DFT results

1. Cu2NpIrO8 (Cmmm): r2SCAN+U electric field gradient (EFG) V_zz at copper nuclei -19.3 ×10²¹ V/m², (V_xx − V_yy)/V_zz at the Cu site 0.16, modulus of the copper nuclear quadrupole coupling e²Qq/h 103 MHz, maximum copper nuclear quadrupole resonance (NQR) frequency 51.6 MHz
2. Y2CuAg (P4/mmm): r2SCAN meta-GGA unscreened Drude plasma energy 4.73 eV, lowest of the three principal unscreened plasma energies 4.51 eV, energy of the lowest plasmon mode 11.73 eV, plasmonic figure of merit −ε′/ε″ at 633 nm 0.53, solar absorptance of an opaque sample 38 %, visible light transmittance of a 10 nm film 49 %
3. Ti3Cu2O (P4132): r2SCAN meta-GGA electric field gradient (EFG) V_zz at titanium nuclei 3.12 ×10²¹ V/m², (V_xx − V_yy)/V_zz at the Ti site 0.78, modulus of the titanium nuclear quadrupole coupling e²Qq/h 18.7 MHz, maximum titanium nuclear quadrupole resonance (NQR) frequency 3.74 MHz, electric field gradient (EFG) V_zz at copper nuclei -0.94 ×10²¹ V/m², (V_xx − V_yy)/V_zz at the Cu site 0.40
4. C10H10N6O (C2/c): r2SCAN+rVV10 shortest H–O bond length 0.98 angstrom, shortest C–H bond length 1.08 angstrom, shortest C–N bond length 1.31 angstrom, nearest-neighbour spacing d(C–C) 1.39 angstrom
5. TaMoN (P4/nmm): r2SCAN meta-GGA modulus of the molybdenum nuclear quadrupole coupling e²Qq/h 2.80 MHz, maximum molybdenum nuclear quadrupole resonance (NQR) frequency 0.840 MHz, electric field gradient (EFG) V_zz at nitrogen nuclei 0.90 ×10²¹ V/m², (V_xx − V_yy)/V_zz at the N site 0.00, modulus of the nitrogen nuclear quadrupole coupling e²Qq/h 0.443 MHz, maximum nitrogen nuclear quadrupole resonance (NQR) frequency 0.333 MHz
6. Mg2Rh5B2As (P4/mbm): r2SCAN meta-GGA electric field gradient (EFG) V_zz at magnesium nuclei 0.88 ×10²¹ V/m², (V_xx − V_yy)/V_zz at the Mg site 0.18, modulus of the magnesium nuclear quadrupole coupling e²Qq/h 4.24 MHz, maximum magnesium nuclear quadrupole resonance (NQR) frequency 1.26 MHz, electric field gradient (EFG) V_zz at boron nuclei -0.32 ×10²¹ V/m², (V_xx − V_yy)/V_zz at the B site 0.96
7. ScPdZn2 (Fm-3m): r2SCAN meta-GGA g(E_F) 0.37 per eV per atom
8. ScCoBN (P4/nmm): r2SCAN+SOC μ_orb of Co (spins ∥ c) 0.006 Bohr magnetons, orbital moment per Co atom (M ∥ a) 0.007 Bohr magnetons
9. tetragonal Cu3AsS4: r2SCAN meta-GGA ε_2^inter(3 eV) 9.6, ε_2^inter(5 eV) 5.6
10. Y5SbP4 (R-3m): r2SCAN meta-GGA shortest Y–P bond length 2.82 angstrom, shortest Y–Sb bond length 3.08 angstrom
11. La3Mg7Rh4 (C2/m): r2SCAN meta-GGA elastic constant C44 36.8 GPa, elastic constant C55 22.4 GPa, elastic constant C66 23.5 GPa, elastic constant C15 -1.3 GPa, elastic constant C25 1.4 GPa, elastic constant C35 -2.7 GPa
12. Mg3Rh2Sn2 (R-3m): r2SCAN meta-GGA electric field gradient (EFG) V_zz at rhodium nuclei 3.28 ×10²¹ V/m², (V_xx − V_yy)/V_zz at the Rh site 0.00, electric field gradient (EFG) V_zz at tin nuclei 20.4 ×10²¹ V/m², (V_xx − V_yy)/V_zz at the Sn site 0.00
13. Pb3VBr8 (R-3m): r2SCAN+U+rVV10 shifted to the HSE06 gap n(0) 2.12, optical permittivity ε_opt 4.51, refractive index n (λ = 589 nm) 2.21, long-wavelength refractive-index anisotropy 0.095, Δn(589 nm) 0.108, constringence 17
14. CuSn(BO3)2 (P-1), 119Sn Mössbauer spectrum: r2SCAN meta-GGA δ_IS (Sn, rel. to CaSnO3 or SnO2) 0.05 mm/s, Sn quadrupole splitting 0.80 mm/s, electric field gradient (EFG) V_zz at tin nuclei -9.63 ×10²¹ V/m², (V_xx − V_yy)/V_zz at the Sn site 0.14
15. La6Zn5 (Immm): r2SCAN meta-GGA energy width ΔE of the hyperbolic window 0.00 eV, absorptive part ε_2 of the interband dielectric function averaged from 800 to 2500 nm 36
16. Nb2O3 (R-3): r2SCAN meta-GGA elastic constant C11 250 GPa, elastic constant C12 118 GPa, elastic constant C13 103 GPa, elastic constant C33 244 GPa, elastic constant C44 86.6 GPa, elastic constant C14 23.6 GPa